When the reaction N-H* + Ru(EtCp)2 → N-Ru(EtCp)* + EtCpH (Ru(EtCp)2 = bis(ethylcyclopentadienyl)ruthenium) at a full inhibitor layer of 1,2-ethanedithiol (bound by ethanedithiol + NH2* → C2H5S2* + NH3; 3.4 per nm²) on amorphous Si3N4 with surface densities of 4.3 NH2 and 4.3 NH per nm² (1.16 nm² supercell) is calculated with r²SCAN+rVV10 (remark: an unconfirmed saddle; one patch of a glass that a learned potential made; the reference layer relaxed to a lower form; the slab has a lower form), the reacting H-C distance at the transition state is 1.82 Å, the reacting Ru-N distance at the transition state is 2.01 Å, the reacting N-H distance at the transition state is 2.96 Å, the reacting Ru-C distance at the transition state (shortest of 5) is 2.25 Å and the reacting Ru-C distance at the transition state (longest of 5) is 3.76 Å.

When the reaction O-H* + Ru(EtCp)2 → O-Ru(EtCp)* + EtCpH (Ru(EtCp)2 = bis(ethylcyclopentadienyl)ruthenium) at a full inhibitor layer of (dimethylamino)trimethylsilane (bound by SiMe3(NMe2) + H* → SiC3H9* + C2H7N; 2.5 per nm²), less one molecule per cell, on amorphous Si2N2O slab bearing NH2 (1.7 nm⁻²), OH (3.4 nm⁻²) and NH (3.4 nm⁻²) (1.18 nm² supercell) is calculated with r²SCAN+rVV10 (remark: one patch of a glass that a learned potential made; the slab has a lower form), the reacting H-C distance at the transition state is 1.16 Å, the reacting Ru-O distance at the transition state is 2.83 Å, the reacting O-H distance at the transition state is 1.68 Å, the reacting Ru-C distance at the transition state (shortest of 5) is 2.18 Å and the reacting Ru-C distance at the transition state (longest of 5) is 2.43 Å.

When the reaction [C6H6N]H* + Ru(EtCp)2 → [C6H6N]Ru(EtCp)* + EtCpH (Ru(EtCp)2 = bis(ethylcyclopentadienyl)ruthenium) at a full inhibitor layer of aniline (bound by aniline → aniline*; 3.3 per nm²), less one molecule per cell, on non-crystalline HfO2 with an areal fluorine density of 6.7 atoms nm⁻² (1.19 nm² supercell) is calculated with r²SCAN+rVV10 (remark: an unconfirmed saddle; one patch of a glass that a learned potential made; other bonds change too; the slab has a lower form), the reacting H-C distance at the transition state is 1.36 Å, the reacting Ru-N distance at the transition state is 2.15 Å, the reacting N-H distance at the transition state is 1.35 Å, the reacting Ru-C distance at the transition state (shortest of 5) is 2.12 Å and the reacting Ru-C distance at the transition state (longest of 5) is 2.94 Å.

When the reaction O-H* + Ru(tmm)(CO)3 → O-Ru(CO)3(tmm·H)* (Ru(tmm)(CO)3 = tricarbonyl(trimethylenemethane)ruthenium) at a full inhibitor layer of phenylphosphonic acid (bound by PhPO3H2 + OH* → PC6H6O3* + H2O; 3.4 per nm²), less one molecule per cell, on amorphous SiO2 film surface with an areal OH density of 4.1/nm² (1.45 nm² supercell) is calculated with r²SCAN+rVV10 (remark: one patch of a glass that a learned potential made; the slab has a lower form), the reacting H-C distance at the transition state is 1.31 Å, the reacting Ru-O distance at the transition state is 3.49 Å, the reacting O-H distance at the transition state is 1.44 Å and the reacting Ru-C distance at the transition state is 2.43 Å.

When the reaction [C2H4S2]H* + Ru(EtCp)2 → [C2H4S2]Ru(EtCp)* + EtCpH (Ru(EtCp)2 = bis(ethylcyclopentadienyl)ruthenium) at a full inhibitor layer of 1,2-ethanedithiol (bound by ethanedithiol → C2H5S2* + ½ H2; 3.4 per nm²) on clean TiN(100) (1.78 nm² supercell) is calculated with r²SCAN+rVV10 (remark: an unconfirmed saddle; other bonds change too; the reference layer relaxed to a lower form), the reacting H-C distance at the transition state is 1.48 Å, the reacting Ru-S distance at the transition state is 2.37 Å, the reacting S-H distance at the transition state is 1.56 Å, the reacting Ru-C distance at the transition state (shortest of 5) is 2.12 Å and the reacting Ru-C distance at the transition state (longest of 5) is 3.09 Å.

We ran r²SCAN+rVV10 on the reaction O-H* + Ru(tmm)(CO)3 → O-Ru(CO)3(tmm·H)* (Ru(tmm)(CO)3 = tricarbonyl(trimethylenemethane)ruthenium) at a full inhibitor layer of butylphosphonic acid (bound by BuPO3H2 → PC4H10O3* + H*; 2.8 per nm²), less one molecule per cell, on wurtzite CoO(0001) with 5.7 bridging OH per nm² (a model of cobalt's native oxide) (1.40 nm² cell) (remark: the reference layer relaxed to a lower form) and found that its reacting H-C distance at the transition state is 1.22 Å, its reacting Ru-O distance at the transition state is 3.14 Å, its reacting O-H distance at the transition state is 1.55 Å and its reacting Ru-C distance at the transition state is 2.50 Å.

We ran r²SCAN+rVV10 on the reaction Si-H* + Ru(tmm)(CO)3 → Si-Ru(CO)3(tmm·H)* (Ru(tmm)(CO)3 = tricarbonyl(trimethylenemethane)ruthenium) at a full inhibitor layer of butanethiol (bound by BuSH + NH2* → C4H9S* + NH3; 3.4 per nm²), less one molecule per cell, on Si(100)-(2×1) with one Si–NH2 and one Si–H per dimer and all Si–NH2 sites along the same edge of the row (1.18 nm² supercell) (remark: its electronic state is in doubt) and found that its reacting H-C distance at the transition state is 1.24 Å, its reacting Ru-Si distance at the transition state is 4.80 Å, its reacting Si-H distance at the transition state is 2.06 Å and its reacting Ru-C distance at the transition state is 2.91 Å.